DFT results

| Crystal | System | Functional | Remark | Result |
|---|---|---|---|---|
| solid Al2(C8H15N2)2(Me)4 (C8H15N2 has SMILES CC(C)(C)N=C1CCC[N-]1) | molecular crystal, space group P21/c, 4 formula units per primitive cell | rev-vdW-DF2 | - | ρ_calc 1.148 g/cm³; lattice parameter (unique axis) 17.794 Å |
| B-substituted wurtzite AlN (4.17% cation-site substitution) | (0001) film at -1% biaxial strain, one quasi-random Al46B2N48 cell | r2SCAN+rVV10 | - | crystal density 3.343 g/cm³; effective polar phonon frequency normal to the c axis 693 cm⁻¹; effective polar phonon frequency for E ∥ c 637 cm⁻¹ |
| t-ZrO2 (P42/nmc) | clamped to the polar phase's (001) plane at 0% biaxial strain, in its own lowest orientation | r2SCAN+rVV10 | - | crystal density 6.042 g/cm³; effective polar phonon wavenumber 201 cm⁻¹ |
| polar orthorhombic (Pca21) HfO2 with La on 12.5% of the cation sites and compensating vacancies on 3.12% of the O sites | stress-free, one quasi-random Hf28La4O62 cell | r2SCAN+rVV10 | - | crystal density 9.838 g/cm³; effective polar phonon wavenumber 278 cm⁻¹ |
| Lu-substituted wurtzite GaN (16.7% cation-site substitution) | (0001) film at +3% biaxial strain, one quasi-random Ga40Lu8N48 cell | r2SCAN+rVV10 | - | crystal density 6.725 g/cm³; effective polar phonon frequency normal to the c axis 491 cm⁻¹; effective polar phonon frequency for E ∥ c 444 cm⁻¹ |
| In-substituted wurtzite GaN (8.33% cation-site substitution) | (0001) film at -2% biaxial strain, one quasi-random Ga44In4N48 cell | r2SCAN+rVV10 | - | crystal density 6.444 g/cm³; effective polar phonon frequency normal to the c axis 573 cm⁻¹; effective polar phonon frequency for E ∥ c 545 cm⁻¹ |
| polar orthorhombic (Pca21) HfO2 with Al on 3.12% of the cation sites and F on 1.56% of the anion sites | stress-free, one quasi-random Hf31AlO63F cell | r2SCAN+rVV10 | - | crystal density 10.348 g/cm³; effective polar phonon wavenumber 310 cm⁻¹ |
| P42/nmc tetragonal ZrO2, Sr on 9.38% of cation sites, compensating O vacancies on 4.69% of O sites | stress-free, one quasi-random Zr29Sr3O61 cell | r2SCAN+rVV10 | the tetragonal cell is distorted, and is tetragonal only on average; nearer to cubic than to tetragonal | crystal density 5.889 g/cm³ |
| wurtzite AlN with 8.33% Li and 16.7% Ti on the cation sublattice | stress-free, one quasi-random Al36Ti8Li4N48 cell | r2SCAN+rVV10 | - | crystal density 3.320 g/cm³; effective polar phonon frequency normal to the c axis 631 cm⁻¹; effective polar phonon frequency for E ∥ c 561 cm⁻¹ |
| oxygen-deficient tetragonal Hf0.5Zr0.5O2 (P42/nmc), 3.12% of O sites vacant with no charge compensation | stress-free, one quasi-random Hf16Zr16O62 cell | r2SCAN+rVV10 | - | crystal density 8.313 g/cm³; effective polar phonon wavenumber 180 cm⁻¹ |
| P42/nmc tetragonal Hf0.5Zr0.5O2, Ba on 3.12% of cation sites, compensating O vacancies on 1.56% of O sites | clamped to the polar phase's (001) plane at -3% biaxial strain, in its own lowest orientation, one quasi-random Zr16Hf15BaO63 cell | r2SCAN+rVV10 | the tetragonal cell is distorted, and is tetragonal only on average | crystal density 8.296 g/cm³; effective polar phonon wavenumber 275 cm⁻¹ |
| P42/nmc tetragonal ZrO2, Mg on 3.12% of cation sites, compensating O vacancies on 1.56% of O sites | clamped to the polar phase's (001) plane at -1% biaxial strain, in its own lowest orientation, one quasi-random Zr31MgO63 cell | r2SCAN+rVV10 | - | crystal density 6.028 g/cm³; effective polar phonon wavenumber 222 cm⁻¹ |
| solid In(dmap)2(Me) | molecular crystal, space group P-1, 2 formula units per primitive cell, hypothetical packing copied from the Ga analogue | rev-vdW-DF2 | - | ρ_calc 1.474 g/cm³ |
| polar orthorhombic (Pca21) ZrO2 with Ba on 6.25% of the cation sites and compensating vacancies on 3.12% of the O sites | (111) film at 0% biaxial strain, one quasi-random Zr30Ba2O62 cell | r2SCAN+rVV10 | - | crystal density 6.017 g/cm³; effective polar phonon wavenumber 292 cm⁻¹ |
| polar orthorhombic (Pca2_1) HfO2, Ta on 12.5% of cation sites, compensating cation vacancies on 3.12% of cation sites | stress-free, one quasi-random Hf27Ta4O64 cell | r2SCAN+rVV10 | - | crystal density 10.399 g/cm³; effective polar phonon wavenumber 302 cm⁻¹ |
| Ga(C4H11N)H3 crystal (C4H11N: SMILES CC(C)(C)N) | molecular crystal, space group Pnma, 4 formula units per primitive cell | rev-vdW-DF2 | - | ρ_calc 1.299 g/cm³; shortest lattice parameter 5.851 Å; median(a, b, c) 7.802 Å; length of the longest crystallographic axis 16.339 Å |